crystal & symmetry & case & functional & remark & result \\
\hline
oP10-CrB$_4$ & - & S on the B site (4-fold site), 12.5% S doping & r²SCAN & - & lattice constant a 5.098 Å; lattice constant b 6.004 Å; lattice constant c 2.984 Å; mean distance from the doped site to its 4 nearest neighbours 2.030 Å; change in volume per atom 23.72 % \\
MnFeNi$_2$ & P4/mmm & - & GGA-PBE & doubtful & lattice constant a 3.575 Å; lattice constant c 3.573 Å \\